LaRhSe<sub>3</sub> (Pnma) / r2SCAN meta-GGA / electron effective mass: 0.72 m_e
Ba<sub>2</sub>Mn<sub>2</sub>TiSi<sub>2</sub>O<sub>9</sub>(PO<sub>4</sub>) (P-1) / r2SCAN+U / electron effective mass: 4.10 m_e
Rb<sub>2</sub>CdU<sub>2</sub>Te<sub>6</sub> (C2/m) / r2SCAN+rVV10 / electron effective mass: 2.30 m_e
LiAgNpBr<sub>6</sub> (P-31c) / r2SCAN+rVV10 / electron effective mass: 18.00 m_e
C<sub>11</sub>H<sub>17</sub>NO<sub>4</sub> (Cc) / r2SCAN+rVV10 / electron effective mass: 13.00 m_e
Y<sub>2</sub>GeO<sub>5</sub> (P2<sub>1</sub>/c) / r2SCAN meta-GGA / electron effective mass: 0.51 m_e
NiPSe<sub>3</sub> (C2/m) / r2SCAN+rVV10 / electron effective mass: 1.80 m_e
Pb<sub>2</sub>O<sub>3</sub> (Pmn2<sub>1</sub>) / r2SCAN meta-GGA / electron effective mass: 0.27 m_e
CdRuF<sub>6</sub> (R-3) / r2SCAN meta-GGA / electron effective mass: 10.00 m_e
PbSnBrCl<sub>3</sub> (Cmcm) / r2SCAN+rVV10 / electron effective mass: 0.42 m_e
CsSc3F10 (Pmma) / r2SCAN meta-GGA / electron effective mass: 2.20 m_e
Y<sub>2</sub>Te<sub>3</sub> (R-3m) / r2SCAN+rVV10 / electron effective mass: 0.48 m_e
Li4PbFeO6 (C2) / r2SCAN+U / electron effective mass: 3.40 m_e
Cs<sub>3</sub>Pm<sub>3</sub>PaS<sub>8</sub> (R-3m) / r2SCAN+rVV10 / electron effective mass: 0.65 m_e
NaUBr6 (C2) / r2SCAN+U / electron effective mass: 17.00 m_e
RbAgBiCl6 (C2) / r2SCAN+rVV10 / electron effective mass: 20.00 m_e
C17H18Br2N2O (C2/c) / r2SCAN+rVV10 / electron effective mass: 2.40 m_e
Cu<sub>2</sub>HfSe<sub>3</sub> (C2/m) / r2SCAN meta-GGA / electron effective mass: 0.75 m_e
K<sub>3</sub>LaEr<sub>2</sub>S<sub>6</sub> (C2/m) / r2SCAN+rVV10 / electron effective mass: 0.61 m_e
CsLuMnS<sub>3</sub> (Cmcm) / r2SCAN+rVV10 / electron effective mass: 2.40 m_e
Sr<sub>2</sub>Ag<sub>2</sub>AsP (P-6m2) / r2SCAN meta-GGA / electron effective mass: 0.06 m_e
CuMgF<sub>5</sub> (C2/c) / r2SCAN meta-GGA / electron effective mass: 6.80 m_e
Ca<sub>2</sub>Al<sub>3</sub>O<sub>6</sub>F (P-1) / r2SCAN meta-GGA / electron effective mass: 0.47 m_e
CdIn2SiAs4 (I-42m) / r2SCAN+rVV10 / electron effective mass: 0.06 m_e